First-principles data

| crystal | case | theory | remark | Ga-69 isotropic HFCC [MHz] | ⁶⁹Ga hyperfine tensor eigenvalue closest to zero [MHz] | intermediate-magnitude principal component of the gallium-69 hyperfine interaction [MHz] | principal value of A(⁶⁹Ga) with the largest magnitude [MHz] |
|---|---|---|---|---|---|---|---|
| low-density amorphous InGaZnO$_{4}$ (5.53 g/cm³) | Ga atom (neighbours O at 1.82, 1.84 and 1.88 Å; nearest metal In at 3.09 Å; 1.93 Å from the defect) with the most spin in its sphere at an O vacancy (charge +1; the missing O was bonded to 2 In and 2 Ga; nearest metals Ga at 1.9 Å, In at 2.1 Å, Ga at 2.5 Å, In at 2.6 Å and Ga at 3.4 Å) | LAK on r2SCAN geometries | not checked against measurements; a learned potential made the glass; the isotropic part lacks core polarization; this form is never the stable one in HSE06 | 1530 | 1463 | 1464 | 1663 |
| amorphous Ga2O3 | Ga atom (neighbours O at 1.82, 1.83, 1.87 and 1.88 Å; nearest metal Ga at 2.90 Å; 4.58 Å from the defect) at an O vacancy holding one H (charge 0; as H on metal; the missing O was bonded to 4 Ga; nearest metals Ga at 1.6 Å, Ga at 2.0 Å, Ga at 2.2 Å, Ga at 2.2 Å and Ga at 3.3 Å) | LAK on r2SCAN geometries | not checked against measurements; a learned potential made the glass; it may ionize in a larger cell; the isotropic part lacks core polarization; this form is never the stable one in HSE06 | 98.0 | 93.0 | 94.0 | 106 |
| amorphous In-Ga-Zn oxide (In:Ga:Zn = 1:4:1) | Ga atom (neighbours O at 1.83, 1.84 and 1.86 Å; nearest metal Zn at 2.81 Å; 1.77 Å from the defect) with the most spin in its sphere at an O vacancy (charge +1; the missing O was bonded to 2 Ga and 1 Zn; nearest metals Zn at 1.8 Å, Ga at 1.8 Å, Ga at 2.3 Å, Zn at 3.5 Å and In at 3.6 Å) | HSE06 on r2SCAN geometries | not checked against measurements; a learned potential made the glass; this method's Ga and In couplings were 30 to 70% too small in two measured radicals; the isotropic part lacks core polarization; this form is never the stable one in HSE06 | 1826 | 1749 | 1751 | 1979 |
| non-crystalline In-Ga oxide of metal composition In:Ga = 1:5 | Ga atom (neighbours O at 1.85, 1.88, 1.92 and 2.00 Å; nearest metal Ga at 3.18 Å; 1.77 Å from the defect) at an O vacancy (charge +1; the missing O was bonded to 1 In and 2 Ga; nearest metals Ga at 1.8 Å, In at 2.0 Å, Ga at 2.5 Å, Ga at 3.4 Å and Ga at 3.5 Å) | HSE06 on r2SCAN geometries | not checked against measurements; a learned potential made the glass; this method's Ga and In couplings were 30 to 70% too small in two measured radicals; the isotropic part lacks core polarization | 464 | 449 | 451 | 492 |
| non-crystalline Ga-Zn oxide of metal composition Ga:Zn = 5:1 | Ga atom (neighbours O at 1.81, 1.84, 1.86 and 1.87 Å; nearest metal Ga at 3.05 Å; 2.39 Å from the defect) at interstitial H (charge 0; as H on metal; nearest metals Ga at 2.0 Å, Ga at 2.4 Å, Ga at 2.9 Å, Ga at 3.0 Å and Ga at 3.0 Å) | HSE06 on r2SCAN geometries | a learned potential made the glass; this method's Ga and In couplings were 30 to 70% too small in two measured radicals; the isotropic part lacks core polarization; this form is never the stable one in HSE06 | -37.8 | -36.6 | -37.9 | -38.9 |
| non-crystalline Ga-Zn oxide of metal composition Ga:Zn = 2:1 | Ga atom (neighbours O at 1.79, 1.83, 1.84 and 1.91 Å; nearest metal Ga at 2.68 Å; 4.39 Å from the defect) at an O vacancy (charge +1; the missing O was bonded to 3 Ga; nearest metals Ga at 1.7 Å, Ga at 2.4 Å, Zn at 3.3 Å, Zn at 3.4 Å and Ga at 3.5 Å) | r2SCAN meta-GGA | not checked against measurements; a learned potential made the glass; this method's Ga and In couplings were 30 to 70% too small in two measured radicals; the isotropic part lacks core polarization; this form is never the stable one in HSE06 | 78.5 | 75.7 | 75.8 | 84.0 |
| non-crystalline Ga-Zn oxide of metal composition Ga:Zn = 1:1 | Ga atom (neighbours O at 1.83, 1.93, 1.98, 2.13 and 2.16 Å; nearest metal Ga at 2.99 Å; 3.9 Å from the defect) at an O vacancy (charge +1; the missing O was bonded to 2 Ga and 2 Zn; nearest metals Ga at 1.8 Å, Ga at 1.8 Å, Zn at 2.3 Å, Zn at 2.4 Å and Zn at 3.5 Å) | HSE06 on r2SCAN geometries | not checked against measurements; a learned potential made the glass; this method's Ga and In couplings were 30 to 70% too small in two measured radicals; the isotropic part lacks core polarization; this form is never the stable one in HSE06 | 109 | 107 | 107 | 114 |
| non-crystalline In-Ga oxide of metal composition In:Ga = 1:2 | Ga atom (neighbours O at 1.83, 1.93, 1.93 and 2.21 Å; H at 1.61 Å; nearest metal Ga at 3.03 Å; 1.61 Å from the defect) at an O vacancy holding one H (charge 0; as H on metal; the missing O was bonded to 1 In and 3 Ga; nearest metals Ga at 2.1 Å, In at 2.1 Å, Ga at 2.3 Å, Ga at 2.4 Å and Ga at 3.3 Å) | HSE06 on r2SCAN geometries | not checked against measurements; a learned potential made the glass; this method's Ga and In couplings were 30 to 70% too small in two measured radicals; the isotropic part lacks core polarization; this form is never the stable one in HSE06 | 734 | 709 | 709 | 785 |
| a-InGaZnO (In:Ga:Zn = 1:2:1) | Ga atom (neighbours O at 1.80, 1.81 and 1.83 Å; nearest metal In at 2.79 Å; 1.89 Å from the defect) with the most spin in its sphere at an O vacancy (charge +1; the missing O was bonded to 1 In, 1 Ga and 1 Zn; nearest metals Ga at 1.9 Å, In at 2.1 Å, Zn at 2.1 Å, Zn at 3.4 Å and Ga at 3.5 Å) | LAK on r2SCAN geometries | not checked against measurements; a learned potential made the glass; the isotropic part lacks core polarization; this form is never the stable one in HSE06 | 862 | 808 | 811 | 966 |